Calculated properties

We ran MACE-MPA-0 (machine-learned potential) on a (100) slab of Ca-Pd-Zn compound Ca3PdZn8 (space group C2/m) (8.7 Å thick film) and found that its surface energy γ is 0.8 J m⁻². We ran MACE-MPA-0 (machine-learned potential) on a (001) slab of Cr-Co compound CrCo (space group Pmma) (4.3 Å thick film) and found that its surface energy γ is 2.5 J m⁻². We ran HSE06 hybrid DFT on the (100) surface of SrRh2Ga2 (space group I4/mmm) (8.6 Å film) (remark: doubtful: it includes the strain energy of another functional's geometry) and found that its surface energy γ is 1.4 J m⁻². When a (001) slab of Ca-Ga-Al compound CaGaAl2 (space group Pnma) (11.3 Å thick film) is calculated with r2SCAN meta-GGA, the surface energy γ is 0.9 J m⁻². We ran BEEF-vdW on the (101) surface of BaScAs (space group P4/nmm) (11.9 Å film) (remark: doubtful: it includes the strain energy of another functional's geometry) and found that its surface energy γ is 0.8 J m⁻². We ran vdW-DF2 on the (010) surface of RuIrO4 (space group Cmmm) (12.6 Å film) (remark: doubtful: it includes the strain energy of another functional's geometry) and found that its surface energy γ is 1.4 J m⁻². We ran DFT (PBEsol) on a (11-20) slab of Pt-Au compound PtAu3 (space group P-6m2) (5.6 Å thick film) and found that its surface energy γ is 1.4 J m⁻². When a (10-10) slab of zirconium iridium arsenide ZrIrAs (space group P-62m) (22.7 Å thick film) is calculated with DFT (PBEsol), the surface energy γ is 2.0 J m⁻². When a (110) slab of Y-Sc compound YSc4 (space group I4/m) (15.5 Å thick film) is calculated with HSE06 hybrid DFT (remark: doubtful: it includes the strain energy of another functional's geometry), the surface energy γ is 1.3 J m⁻². We ran r2SCAN meta-GGA on a (010) slab of beryllium copper gallium selenide BeCuGaSe3 (space group Cm) (5.7 Å thick film) and found that its surface energy γ is 0.5 J m⁻². When a (001) slab of sodium molybdenum fluoride NaMoF6 (space group Fm-3m) (8.4 Å thick film) is calculated with r²SCAN+rVV10 (remark: doubtful: it includes the strain energy of another functional's geometry), the surface energy γ is 0.1 J m⁻². We ran PET-OMat-S (machine-learned potential) on the IrGeP(110) surface (space group Pmn2_1) (10.1 Å thick film) and found that its surface energy γ is 1.1 J m⁻². When the (110) surface of MgLa2Al (space group P4/mmm) (8.0 Å film) is calculated with HSE06 hybrid DFT (remark: doubtful: it includes the strain energy of another functional's geometry), the surface energy γ is 0.9 J m⁻². When a (101) slab of Ni-Cu-In compound NiCuIn4 (space group P4/mmm) (14.3 Å thick film) is calculated with DFT-LDA (remark: doubtful: it includes the strain energy of another functional's geometry), the surface energy γ is 1.0 J m⁻². We ran PET-MAD-S 1.6+D3(BJ) (machine-learned potential) on a (10-10) slab of sodium iridium sulfide NaIrS2 (space group P-3m1) (6.3 Å thick film) and found that its surface energy γ is 1.1 J m⁻². We ran SevenNet-l3i5+D3(BJ) (machine-learned potential) on the (11-20) surface of Na2ZrTeO6 (space group R-3) (5.5 Å film) and found that its surface energy γ is 1.2 J m⁻². We ran DFT (PBEsol) on the In3Al2N2P3(010) surface (space group Imm2) (5.8 Å thick film) and found that its surface energy γ is 1.1 J m⁻². We ran DFT-LDA on the (11-20) surface of CoCu5Sn6 (space group R-3) (10.6 Å film) (remark: doubtful: it includes the strain energy of another functional's geometry) and found that its surface energy γ is 1.1 J m⁻². We ran HSE06 hybrid DFT on the fluorite-type RaF2(110) surface (11.2 Å thick film) and found that its surface energy γ is 0.4 J m⁻². When a (11-20) slab of Ni-Au-In compound NiAuIn2 (space group P-3m1) (6.2 Å thick film) is calculated with HSE06 hybrid DFT (remark: doubtful: it includes the strain energy of another functional's geometry), the surface energy γ is 0.9 J m⁻². When the (110) surface of Mg2La3In (space group P4/mmm) (8.3 Å film) is calculated with DFT (PBEsol), the surface energy γ is 0.9 J m⁻². We ran PET-OMAD-S (machine-learned potential) on a (100) slab of Sr-Mg-Ag-Sn compound SrMgAgSn2 (space group I-4m2) (11.5 Å thick film) and found that its surface energy γ is 0.7 J m⁻². We ran DFT (PBEsol) on a (11-20) slab of hafnium zinc aluminum nitride Hf4ZnAlN2 (space group P-6m2) (8.0 Å thick film) and found that its surface energy γ is 2.2 J m⁻². We ran DFT (PBEsol) on a (100) slab of Pd-Au-Ag compound PdAuAg (space group C2) (4.6 Å thick film) and found that its surface energy γ is 1.3 J m⁻².